{"formula": "amorphous InGaZnO4 of low density (4.75 g/cm³)", "case": "O atom (bonded to 1 In, 1 Ga and 1 Zn at 1.84 to 2.12 Å), defect-free, quenched sample 4", "xc": "HSE06 on r²SCAN geometries", "remark": "such values missed their lab check; a learned potential made the glass", "quadrupole coupling C_Q of ¹⁷O [MHz]": 4.59}
{"formula": "In-Ga-Zn oxide (amorphous, 4:2:3 metal atomic ratio)", "case": "O atom (neighbours Ga at 1.86 Å (which has 4 O), Ga at 1.90 Å (4 O), In at 2.18 Å (5 O); 2.46 Å from the defect) at an O vacancy (charge 0; the missing O was bonded to 3 In; nearest metals In at 1.6 Å, In at 2.0 Å, In at 2.2 Å, Ga at 3.0 Å and Zn at 3.2 Å)", "xc": "HSE06 on r²SCAN geometries", "remark": "such values missed their lab check; a learned potential made the glass", "quadrupole coupling C_Q of ¹⁷O [MHz]": 4.65, "field-gradient asymmetry η": 0.40}
{"formula": "In-Ga-Zn oxide (amorphous, 2:1:2 metal atomic ratio)", "case": "O atom (bonded to 3 In and 1 Zn at 1.97 to 2.35 Å), quenched structure 3, no defects", "xc": "r²SCAN with semicore states", "remark": "such values missed their lab check; a learned potential made the glass", "quadrupole coupling C_Q of ¹⁷O [MHz]": 2.88}
{"formula": "amorphous In-Ga-Zn oxide (In:Ga:Zn = 1:1:4)", "case": "O atom (bonded to 1 Ga and 2 Zn; 2.83 Å from the defect) at an O vacancy holding two H (charge 0; as two H on metals; the missing O was bonded to 1 In and 3 Zn; nearest metals Zn at 1.9 Å, Zn at 2.1 Å, Zn at 2.3 Å, In at 2.6 Å and Zn at 3.1 Å)", "xc": "r²SCAN", "remark": "such values missed their lab check; a learned potential made the glass", "quadrupole coupling C_Q of ¹⁷O [MHz]": 4.00, "field-gradient asymmetry η": 0.78}
{"formula": "In-Ga-Zn oxide (amorphous, 2:3:1 metal atomic ratio)", "case": "O atom (bonded to 2 Ga and 1 Zn; 3.85 Å from the defect) at an O vacancy holding two H (charge 0; as two H on metals; the missing O was bonded to 1 In and 2 Ga; nearest metals Ga at 1.8 Å, In at 2.1 Å, Ga at 2.5 Å, Zn at 3.3 Å and Ga at 3.4 Å)", "xc": "HSE06 on r²SCAN geometries", "remark": "such values missed their lab check; a learned potential made the glass", "quadrupole coupling C_Q of ¹⁷O [MHz]": 5.43}
{"formula": "In-Ga-Zn oxide (amorphous, 5:1:3 metal atomic ratio)", "case": "O atom (bonded to 3 In and 1 Zn; 2.64 Å from the defect) (the lower in coupling of 2 such) at an O vacancy holding one H (charge +1; as H on metal; the missing O was bonded to 3 In and 1 Ga; nearest metals Ga at 1.8 Å, In at 2.2 Å, In at 2.3 Å, In at 2.3 Å and In at 3.4 Å)", "xc": "r²SCAN", "remark": "such values missed their lab check; a learned potential made the glass", "quadrupole coupling C_Q of ¹⁷O [MHz]": -3.00, "field-gradient asymmetry η": 0.77}
{"formula": "In-Ga-Zn oxide (amorphous, 3:1:1 metal atomic ratio)", "case": "O atom (bonded to 4 In; 3.93 Å from the defect) at an O vacancy holding one H (charge +1; as H on metal; the missing O was bonded to 3 In; nearest metals In at 2.0 Å, In at 2.1 Å, In at 2.2 Å, In at 3.2 Å and Ga at 3.6 Å)", "xc": "HSE06 on r²SCAN geometries", "remark": "such values missed their lab check; a learned potential made the glass", "quadrupole coupling C_Q of ¹⁷O [MHz]": 2.67}
{"formula": "non-crystalline In-Zn oxide of metal composition In:Zn = 1:1", "case": "O atom (bonded to 3 In at 2.02 to 2.16 Å), quenched structure 1, no defects", "xc": "HSE06 on r²SCAN geometries", "remark": "such values missed their lab check; a learned potential made the glass", "quadrupole coupling C_Q of ¹⁷O [MHz]": 5.60}
{"formula": "In-Ga-Zn oxide (amorphous, 1:3:2 metal atomic ratio)", "case": "O atom (bonded to 1 In, 2 Ga and 1 Zn; 3.38 Å from the defect) at interstitial H (charge -1; as a hydroxyl; nearest metals Ga at 2.4 Å, Zn at 2.7 Å, Ga at 2.9 Å, In at 3.1 Å and In at 3.2 Å)", "xc": "r²SCAN", "remark": "such values missed their lab check; a learned potential made the glass; metals trap two of the electrons, and in HSE06 such forms are almost never as stable as charge +1; includes a lasting rearrangement of the glass", "quadrupole coupling C_Q of ¹⁷O [MHz]": 3.05, "field-gradient asymmetry η": 0.84}
{"formula": "In-Ga-Zn oxide (amorphous, 2:1:1 metal atomic ratio)", "case": "O atom (bonded to 2 In and 1 Ga; 2.76 Å from the defect) at an O vacancy (charge 0; the missing O was bonded to 3 In and 1 Zn; nearest metals Zn at 1.8 Å, In at 1.9 Å, In at 2.1 Å, In at 2.2 Å and In at 3.6 Å)", "xc": "r²SCAN", "remark": "such values missed their lab check; a learned potential made the glass; includes a lasting rearrangement of the glass", "quadrupole coupling C_Q of ¹⁷O [MHz]": 4.40, "field-gradient asymmetry η": 0.45}
{"formula": "non-crystalline In-Ga oxide of metal composition In:Ga = 1:1", "case": "O atom (bonded to 3 In and 1 Ga at 1.88 to 2.56 Å), quenched structure 1, no defects", "xc": "HSE06 on r²SCAN geometries", "remark": "such values missed their lab check; a learned potential made the glass", "quadrupole coupling C_Q of ¹⁷O [MHz]": 4.19}